First-principles data

When Hf2FePd9 [P4/mmm] is calculated with r2SCAN, the avg. Bader vol. (Hf) is 12.3 Å3, the avg. Bader vol. (Fe) is 11.3 Å3 and the avg. Bader vol. (Pd) is 16.5 Å3.
When RaTe₂ (radium telluride) [#140] is calculated with r2SCAN+rVV10, the avg. Bader vol. (Ra) is 33.1 Å3 and the avg. Bader vol. (Te) is 45.4 Å3.
We ran r2SCAN on the Ca-Zn-Al compound Ca₂Zn₃Al [#8] and found that its avg. Bader vol. (Ca) is 14.7 Å3, its avg. Bader vol. (Zn) is 25.0 Å3 and its avg. Bader vol. (Al) is 22.4 Å3.
When Ba₂CmReO₆ [#225] is calculated with r2SCAN, the avg. Bader vol. (Ba) is 23.4 Å3, the Bader basin volume averaged over Cm sites is 16.1 Å3, the avg. Bader vol. (Re) is 10.1 Å3 and the avg. Bader vol. (O) is 13.5 Å3.
We ran r2SCAN on the V-Co-Ga compound VCoGa [#189] and found that its avg. Bader vol. (V) is 10.2 Å3, its avg. Bader vol. (Co) is 13.3 Å3 and its avg. Bader vol. (Ga) is 13.4 Å3.
When Ca₂Ni₄InGe₃ (calcium nickel indium germanide) [#115] is calculated with r2SCAN, the avg. Bader vol. (Ca) is 13.3 Å3, the avg. Bader vol. (Ni) is 16.0 Å3, the avg. Bader vol. (In) is 19.6 Å3 and the avg. Bader vol. (Ge) is 19.7 Å3.
When AuAs₂ (gold arsenide) [#205] is calculated with r2SCAN, the avg. Bader vol. (Au) is 21.0 Å3 and the avg. Bader vol. (As) is 20.1 Å3.
When LiMg(NH₃)₂(BH₄)₃ [#176] is calculated with r2SCAN, the avg. Bader vol. (Li) is 3.9 Å3, the avg. Bader vol. (Mg) is 5.2 Å3, the avg. Bader vol. (B) is 3.6 Å3, the avg. Bader vol. (N) is 17.6 Å3 and the avg. Bader vol. (H) is 8.3 Å3.
When the Pd-Ag-Sn compound Pd₆Ag₂Sn [#12] is calculated with r2SCAN, the avg. Bader vol. (Pd) is 16.2 Å3, the avg. Bader vol. (Ag) is 15.7 Å3 and the avg. Bader vol. (Sn) is 15.4 Å3.
We ran r2SCAN on the Hf-Nb-Ga compound HfNbGa₆ [#123] and found that its avg. Bader vol. (Hf) is 14.6 Å3, its avg. Bader vol. (Nb) is 16.0 Å3 and its avg. Bader vol. (Ga) is 16.5 Å3.
We ran r2SCAN on LiGaCr4Se8 [F-43m] and found that its avg. Bader vol. (Li) is 3.6 Å3, its avg. Bader vol. (Ga) is 15.6 Å3, its avg. Bader vol. (Cr) is 10.7 Å3 and its avg. Bader vol. (Se) is 29.2 Å3.
When the Mo-Rh-Ir compound Mo₂Rh₅Ir [#38] is calculated with r2SCAN, the avg. Bader vol. (Mo) is 12.4 Å3, the avg. Bader vol. (Rh) is 14.3 Å3 and the avg. Bader vol. (Ir) is 16.2 Å3.
We ran r2SCAN on the Y-Rh-Al compound Y₆RhAl₂ [#189] and found that its avg. Bader vol. (Y) is 20.6 Å3, its avg. Bader vol. (Rh) is 37.7 Å3 and its avg. Bader vol. (Al) is 40.2 Å3.
When Mg8Ga3Ge2 [Cmmm] is calculated with r2SCAN, the avg. Bader vol. (Mg) is 7.6 Å3, the avg. Bader vol. (Ga) is 38.6 Å3 and the avg. Bader vol. (Ge) is 47.8 Å3.
When Cs₃(BF₄)F₂ [#36] is calculated with r2SCAN, the avg. Bader vol. (Cs) is 38.4 Å3, the avg. Bader vol. (B) is 1.0 Å3 and the avg. Bader vol. (F) is 18.1 Å3.
We ran r2SCAN on LaZn13 [Fm-3c] and found that its avg. Bader vol. (La) is 23.7 Å3 and its avg. Bader vol. (Zn) is 15.0 Å3.
We ran r2SCAN on the Ba-Rh-Zn-Ga compound BaRhZn₂Ga [#123] and found that its avg. Bader vol. (Ba) is 27.6 Å3, its avg. Bader vol. (Rh) is 23.1 Å3, its avg. Bader vol. (Zn) is 20.6 Å3 and its avg. Bader vol. (Ga) is 22.2 Å3.
When the Ga-Al compound GaAl₈ [#139] is calculated with r2SCAN, the avg. Bader vol. (Ga) is 19.9 Å3 and the avg. Bader vol. (Al) is 15.5 Å3.
When Y3Ni2Ga4 [C2/m] is calculated with r2SCAN, the avg. Bader vol. (Y) is 15.6 Å3, the avg. Bader vol. (Ni) is 19.4 Å3 and the avg. Bader vol. (Ga) is 21.3 Å3.
When the Mg-Hf-Rh-Ir compound MgHfRhIr [#216] is calculated with r2SCAN, the avg. Bader vol. (Mg) is 5.0 Å3, the avg. Bader vol. (Hf) is 12.3 Å3, the avg. Bader vol. (Rh) is 21.1 Å3 and the avg. Bader vol. (Ir) is 25.3 Å3.
We ran r2SCAN on the La-Au compound La₃Au₂ [#139] and found that its avg. Bader vol. (La) is 27.4 Å3 and its avg. Bader vol. (Au) is 32.5 Å3.
We ran r2SCAN+rVV10 on Cu₃AsTe₄ [#31] and found that its avg. Bader vol. (Cu) is 16.5 Å3, its avg. Bader vol. (As) is 24.3 Å3 and its avg. Bader vol. (Te) is 33.6 Å3.
We ran r2SCAN+U on LiCuVO₄ (lithium copper vanadate) [#74] and found that its avg. Bader vol. (Li) is 3.0 Å3, its avg. Bader vol. (Cu) is 9.0 Å3, its avg. Bader vol. (V) is 7.4 Å3 and its avg. Bader vol. (O) is 12.9 Å3.
When K₂MgPa₂Se₆ (potassium magnesium protactinium selenide) [#12] is calculated with r2SCAN+rVV10, the avg. Bader vol. (K) is 22.3 Å3, the avg. Bader vol. (Mg) is 6.5 Å3, the avg. Bader vol. (Pa) is 21.3 Å3 and the avg. Bader vol. (Se) is 39.8 Å3.
We ran r2SCAN on Sr₄Hf₃O₁₀ (strontium hafnium oxide) [#139] and found that its avg. Bader vol. (Sr) is 17.4 Å3, its avg. Bader vol. (Hf) is 9.5 Å3 and its avg. Bader vol. (O) is 14.8 Å3.
When C₉H₁₁BO₄ [#2] is calculated with r2SCAN+rVV10, the avg. Bader vol. (C) is 9.4 Å3, the avg. Bader vol. (H) is 5.8 Å3, the avg. Bader vol. (B) is 2.2 Å3 and the avg. Bader vol. (O) is 15.5 Å3.
We ran r2SCAN on Mg3Rh4Zn [R-3m] and found that its avg. Bader vol. (Mg) is 5.0 Å3, its avg. Bader vol. (Rh) is 22.0 Å3 and its avg. Bader vol. (Zn) is 11.7 Å3.
We ran r2SCAN on SrY₂PtO₅ (strontium yttrium platinum oxide) [#127] and found that its avg. Bader vol. (Sr) is 17.1 Å3, its avg. Bader vol. (Y) is 11.8 Å3, its avg. Bader vol. (Pt) is 18.5 Å3 and its avg. Bader vol. (O) is 12.6 Å3.
We ran r2SCAN on the Sr-Pd-Zn-Ga compound Sr₂Pd₄ZnGa₃ [#115] and found that its avg. Bader vol. (Sr) is 18.5 Å3, its avg. Bader vol. (Pd) is 23.4 Å3, its avg. Bader vol. (Zn) is 16.2 Å3 and its avg. Bader vol. (Ga) is 17.3 Å3.
When Na2Fe3(PO4)3 [C2/c] is calculated with r2SCAN+U, the avg. Bader vol. (Na) is 8.5 Å3, the avg. Bader vol. (Fe) is 9.0 Å3, the avg. Bader vol. (P) is 2.7 Å3 and the avg. Bader vol. (O) is 14.0 Å3.
We ran r2SCAN+U on NaVO(PO₄) (sodium vanadyl phosphate) [#14] and found that its avg. Bader vol. (Na) is 8.0 Å3, its avg. Bader vol. (V) is 7.0 Å3, its avg. Bader vol. (P) is 2.8 Å3 and its avg. Bader vol. (O) is 14.0 Å3.
We ran r2SCAN+rVV10 on AsIF₈ [#15] and found that its avg. Bader vol. (As) is 5.1 Å3, its avg. Bader vol. (I) is 24.0 Å3 and its avg. Bader vol. (F) is 14.9 Å3.